Formula; Space group; Theory; Result
La4Bi2TeSe; P2/m; r²SCAN+rVV10; D(E_F) with spin-orbit interaction 0.46 per eV per atom
Y2Pd3Au3; R32; r2SCAN meta-GGA; D(E_F) with spin-orbit interaction 0.49 per eV per atom
Hf3Au2Al; Fd-3m; r2SCAN meta-GGA; D(E_F) with spin-orbit interaction 0.62 per eV per atom
TiTaPd4; P4/mmm; r2SCAN meta-GGA; D(E_F) with spin-orbit interaction 0.33 per eV per atom
Mg4NiBi; Immm; r2SCAN meta-GGA; D(E_F) with spin-orbit interaction 0.42 per eV per atom
TaReSi; P-62m; r2SCAN meta-GGA; D(E_F) with spin-orbit interaction 0.73 per eV per atom
YPt3Ga2; P6/mmm; r2SCAN meta-GGA; D(E_F) with spin-orbit interaction 0.31 per eV per atom
HfNiRu2B; P4/mmm; r2SCAN meta-GGA; "D(E_F) with spin-orbit interaction 0.24 per eV per atom; cohesion energy calculated with SO coupling 6.32 eV atom⁻¹"
Ba3Pd7Au2; R-3m; r2SCAN meta-GGA; D(E_F) with spin-orbit interaction 0.22 per eV per atom
La2Zn5Pb; Cmcm; r2SCAN meta-GGA; D(E_F) with spin-orbit interaction 0.47 per eV per atom
Pd3Au3Zn2; P-62m; r2SCAN meta-GGA; D(E_F) with spin-orbit interaction 0.28 per eV per atom
Sr2RhPd3Sb4; P-4m2; r2SCAN meta-GGA; D(E_F) with spin-orbit interaction 0.51 per eV per atom
Y6P5Te; C2/m; r2SCAN meta-GGA; D(E_F) with spin-orbit interaction 0.17 per eV per atom
Hf3Ni2PdAl3; P-62m; r2SCAN meta-GGA; D(E_F) with spin-orbit interaction 0.36 per eV per atom
TiAs2-type HfSb2; -; r2SCAN meta-GGA; D(E_F) with spin-orbit interaction 0.16 per eV per atom
Pd2AuAl2; P4/mbm; r2SCAN meta-GGA; D(E_F) with spin-orbit interaction 0.29 per eV per atom
Nb2WMn; Fm-3m; r2SCAN meta-GGA; "D(E_F) with spin-orbit interaction 0.62 per eV per atom; cohesion energy calculated with SO coupling 5.82 eV atom⁻¹"
Ba2GaSbAs; P2_1/m; r²SCAN+rVV10; D(E_F) with spin-orbit interaction 0.42 per eV per atom
ZrTaNi6; P-6m2; r2SCAN meta-GGA; "D(E_F) with spin-orbit interaction 0.42 per eV per atom; cohesion energy calculated with SO coupling 5.44 eV atom⁻¹"
Sc5Ir2In4; Pbam; r2SCAN meta-GGA; D(E_F) with spin-orbit interaction 0.44 per eV per atom
Sr2Pt5B4; C2/m; r2SCAN meta-GGA; D(E_F) with spin-orbit interaction 0.21 per eV per atom
IrPdZnIn; Pmmm; r2SCAN meta-GGA; D(E_F) with spin-orbit interaction 0.26 per eV per atom
La2NiGa4Sn2; I4/mmm; r2SCAN meta-GGA; D(E_F) with spin-orbit interaction 0.42 per eV per atom
WPtCu; P4/nmm; r2SCAN meta-GGA; "D(E_F) with spin-orbit interaction 0.39 per eV per atom; cohesion energy calculated with SO coupling 5.69 eV atom⁻¹"
Hf3Ir2Zn; P4/mmm; r2SCAN meta-GGA; "D(E_F) with spin-orbit interaction 0.57 per eV per atom; cohesion energy calculated with SO coupling 6.12 eV atom⁻¹"
CuAu4Sn; Pmmm; r2SCAN meta-GGA; D(E_F) with spin-orbit interaction 0.29 per eV per atom
LaMgPt4Al2; R-3m; r2SCAN meta-GGA; "D(E_F) with spin-orbit interaction 0.37 per eV per atom; cohesion energy calculated with SO coupling 5.23 eV atom⁻¹"
La2Pt4Ge3Bi; P-4m2; r2SCAN meta-GGA; D(E_F) with spin-orbit interaction 0.57 per eV per atom
Sc4HfAl3; P4/mmm; r2SCAN meta-GGA; "D(E_F) with spin-orbit interaction 0.58 per eV per atom; cohesion energy calculated with SO coupling 4.45 eV atom⁻¹"
Ba2CuAuSb2; P-6m2; r²SCAN+rVV10; D(E_F) with spin-orbit interaction 0.02 per eV per atom
Sr2Au2BiSb; P-6m2; r²SCAN+rVV10; D(E_F) with spin-orbit interaction 0.04 per eV per atom
Sc4Pt2Al; R-3m; r2SCAN meta-GGA; "D(E_F) with spin-orbit interaction 0.67 per eV per atom; cohesion energy calculated with SO coupling 5.22 eV atom⁻¹"